{"formula": "zinc-blende GaAs", "sg": "F-43m", "case": "vacancy of Ga next to interstitial H, charge 0, spin 1, about Cs symmetry, nucleus: As with 4 Ga at 2.45 to 2.47 Å, 4.04 Å from the atom with the most spin, mean of 2 alike", "xc": "HSE06 hybrid DFT", "remark": "the ground state is unsure; the isotropic part lacks core polarization; in a test radical the isotropic part was over 25% off the all-electron value", "smallest-magnitude principal value of the ⁷⁵As hyperfine tensor [MHz]": -1.27, "⁷⁵As principal hyperfine coupling constant of intermediate magnitude [MHz]": -1.59, "⁷⁵As principal hyperfine coupling constant of largest magnitude [MHz]": 23.2}